Calculated properties

Formula  Space group  experiment  Method  Result
Ba$_{3}$SnS$_{5}$  I4/mcm  -  r2SCAN+rVV10 shifted to the HSE06 gap  long-wavelength refractive index 2.27; high-frequency dielectric constant 5.17; n at 589 nm 2.39; optical anisotropy Δn in the long-wavelength limit 0.031; optical anisotropy Δn (589 nm) 0.037; direct absorption onset at α = 1 μm⁻¹ 3.08 eV
C$_{14}$H$_{11}$KO$_{4}$  C2/c  -  r2SCAN+rVV10 shifted to the HSE06 gap  long-wavelength refractive index 1.76; high-frequency dielectric constant 3.09; n at 589 nm 1.80; optical anisotropy Δn in the long-wavelength limit 0.342; optical anisotropy Δn (589 nm) 0.385; constringence 23
Sr$_{4}$PdTi$_{3}$O$_{12}$  P-1  -  r2SCAN shifted to the HSE06 gap  long-wavelength refractive index 2.39; high-frequency dielectric constant 5.70; n at 589 nm 2.56; optical anisotropy Δn in the long-wavelength limit 0.025; optical anisotropy Δn (589 nm) 0.063; direct absorption onset at α = 1 μm⁻¹ 2.59 eV
NbOF3  Immm  -  r2SCAN+rVV10 shifted to the HSE06 gap  long-wavelength refractive index 1.92; high-frequency dielectric constant 3.68; n at 589 nm 1.98; optical anisotropy Δn in the long-wavelength limit 0.608; optical anisotropy Δn (589 nm) 0.709; constringence 19
C5H9N3O  P21/c  -  r2SCAN+rVV10 shifted to the HSE06 gap  long-wavelength refractive index 1.70; high-frequency dielectric constant 2.88; n at 589 nm 1.72; optical anisotropy Δn in the long-wavelength limit 0.123; optical anisotropy Δn (589 nm) 0.134; constringence 38
La5GaSe8  I-4  -  r2SCAN+rVV10 shifted to the HSE06 gap  long-wavelength refractive index 2.93; high-frequency dielectric constant 8.59; n at 589 nm 3.33; optical anisotropy Δn in the long-wavelength limit 0.039; optical anisotropy Δn (589 nm) 0.098; direct absorption onset at α = 1 μm⁻¹ 2.35 eV
BaB2O4  R3c  refractive index = 1.66 (β, single crystal), size of the birefringence = 0.11 (β)  r2SCAN shifted to the HSE06 gap  long-wavelength refractive index 1.63; high-frequency dielectric constant 2.66; n at 589 nm 1.64; optical anisotropy Δn in the long-wavelength limit 0.089; optical anisotropy Δn (589 nm) 0.093; constringence 67
LaHgO$_{2}$Br  P2$_{1}$/m  -  r2SCAN shifted to the HSE06 gap  long-wavelength refractive index 2.10; high-frequency dielectric constant 4.40; n at 589 nm 2.16; optical anisotropy Δn in the long-wavelength limit 0.094; optical anisotropy Δn (589 nm) 0.106; constringence 26
MnN$_{2}$Br$_{2}$  C2/m  -  r2SCAN+rVV10 shifted to the HSE06 gap  long-wavelength refractive index 1.74; high-frequency dielectric constant 3.02; n at 589 nm 1.77; optical anisotropy Δn in the long-wavelength limit 0.083; optical anisotropy Δn (589 nm) 0.087; constringence 37
AgTa$_{2}$F$_{11}$  Ibam  -  r2SCAN shifted to the HSE06 gap  long-wavelength refractive index 1.55; high-frequency dielectric constant 2.41; n at 589 nm 1.57; optical anisotropy Δn in the long-wavelength limit 0.053; optical anisotropy Δn (589 nm) 0.059; constringence 49
NaCo2CrF8  Cmmm  -  r2SCAN+U shifted to the HSE06 gap  long-wavelength refractive index 1.53; high-frequency dielectric constant 2.35; n at 589 nm 1.55; optical anisotropy Δn in the long-wavelength limit 0.034; optical anisotropy Δn (589 nm) 0.036; constringence 51
Cs2NbF6  C2/m  -  r2SCAN shifted to the HSE06 gap  long-wavelength refractive index 1.54; high-frequency dielectric constant 2.38; n at 589 nm 1.56; optical anisotropy Δn in the long-wavelength limit 0.024; optical anisotropy Δn (589 nm) 0.029; direct absorption onset at α = 1 μm⁻¹ 2.38 eV